GGA-PBEsol gives substitutional Re on the Mo site (site 2 of 4) in a sheet of TiMo4S8Se2 (1 in 8) (remark: doubtful) a work function of 5.47 eV.
HISS predicts that the (100) facet of Ti6RhCu (space group No. 139) (10.6 Å film) has a work function of 4.10 eV.
r²SCAN predicts that a (111) slab of K2TcCl6 (about 11 Å thick) has a work function of 5.44 eV.
LDA predicts that the (100) facet of CaCo2SiP (space group No. 107) (3.8 Å film) has a work function of 4.23 eV.